First-principles data

Compound, Symmetry, System, Functional, Remark, Result
tetragonal WIr(101) slab, No. 123, -, r2SCAN, "on (101), with the saddle 0.27 eV below the gas", energy barrier for dissociating gaseous H2O on the surface (r²SCAN) 0.00 eV
rhombohedral In9Sn7PTe15(02-21) slab, No. 166, -, r2SCAN, "on the In4Sn4PTe7 side of (02−21), O next to In, H to P", energy barrier for dissociating gaseous H2O on the surface (r²SCAN) 0.31 eV; DFT-r2SCAN reaction barrier for H2O dissociation from the adsorbed molecular precursor 0.71 eV; transition-state energy ETS for dissociative adsorption of H2O (r²SCAN) 0.31 eV; DFT-r2SCAN energy of side-by-side H2O dissociation products 0.22 eV
triclinic Zn8FeGa3O9N3(010) slab, No. 1, -, r2SCAN, "on the ZnO side of (010), with the saddle 1.19 eV below the gas", energy barrier for dissociating gaseous H2O on the surface (r²SCAN) 0.00 eV
hexagonal Ni2P(11-21) slab, -, -, r2SCAN, "on the second side of (11−21), nearest to Ni", energy barrier for dissociating gaseous H2O on the surface (r²SCAN) 0.76 eV; DFT-r2SCAN reaction barrier for H2O dissociation from the adsorbed molecular precursor 1.21 eV; transition-state energy ETS for dissociative adsorption of H2O (r²SCAN) 0.76 eV
Zr3In2N2, R-3m, (0001) surface, r2SCAN, "on (0001), next to In", energy barrier for dissociating gaseous H2O on the surface (r²SCAN) 0.74 eV; DFT-r2SCAN reaction barrier for H2O dissociation from the adsorbed molecular precursor 1.03 eV; transition-state energy ETS for dissociative adsorption of H2O (r²SCAN) 0.74 eV; DFT-r2SCAN energy of side-by-side H2O dissociation products -0.13 eV
rhombohedral Ta6Au5C4(0001) slab, No. 166, -, r2SCAN, "on (0001), next to Au", energy barrier for dissociating gaseous H2O on the surface (r²SCAN) 1.37 eV; DFT-r2SCAN reaction barrier for H2O dissociation from the adsorbed molecular precursor 1.64 eV; transition-state energy ETS for dissociative adsorption of H2O (r²SCAN) 1.37 eV; DFT-r2SCAN energy of side-by-side H2O dissociation products 1.03 eV
orthorhombic CoNi9(010) slab, No. 36, -, r2SCAN, "on the CoNi side of (010), next to Co and Ni", energy barrier for dissociating gaseous H2O on the surface (r²SCAN) 0.19 eV; DFT-r2SCAN reaction barrier for H2O dissociation from the adsorbed molecular precursor 0.72 eV; transition-state energy ETS for dissociative adsorption of H2O (r²SCAN) 0.19 eV; DFT-r2SCAN energy of side-by-side H2O dissociation products -1.03 eV
Pt8Al, I4/mmm, (301) surface, r2SCAN, "on (301), with the saddle 0.32 eV below the gas", energy barrier for dissociating gaseous H2O on the surface (r²SCAN) 0.00 eV